Crystal, Symmetry, Method, Incompressibility [GPa]
PdTa4, I4/m, EAM (force field), 177
zirconium monoboride, Pnma, DFT (PBEsol), 179